DFT results

NiAs-type SnAu, -0.5% uniaxial strain along [0001]; rev-vdW-DF2 (remark: without LO-TO splitting); highest zone-center phonon frequency 157 cm-1
CuPd2Mn [Fm-3m]; r2SCAN; lowest optical phonon at the zone centre (negative if imaginary) 152.0 cm⁻¹
TaLuS4 [P2/c]; r2SCAN; volume 21.2 Å³/atom
SnBaF4 [Amm2], on the lattice of BaGeF4; HSE06; theoretical smallest direct gap 5.407 eV
BeCu2GeSe3S [Cm]; HSE06; formation energy -0.51 eV/atom
WIn6O12 [R-3], +1.5% biaxial strain in the (0001) plane; r2SCAN (remark: without LO-TO splitting); highest zone-center phonon frequency 816 cm-1
ordered Sc0.75In0.25N [Pmmm], -1.2% biaxial strain in the (010) plane; PET-OMat-S+D3(BJ) (machine-learned potential) (remark: without LO-TO splitting); highest zone-center phonon frequency 622 cm-1
SrSc2TiO6 [P-3m1]; PBEsol; density 4.174 g/cm³; mean distance to the nearest neighbour 2.052 Å; lattice constant a 3.548 Å; lattice constant c 11.73 Å; mean distance from the Ti site to its 8 nearest neighbours 2.127 Å